r2SCAN run on CdZn2S3 in Cc finished: effective mass of electrons = 0.19 mₑ
r2SCAN+rVV10 run on NaKTeBr₆ in P312 finished: effective mass of electrons = 1.60 mₑ
r2SCAN+rVV10 run on C7H11KO9S in P-1 finished: effective mass of electrons = 31.00 mₑ
r2SCAN run on V₂Cr₃NaSe₈ in C2/m finished: effective mass of electrons = 0.93 mₑ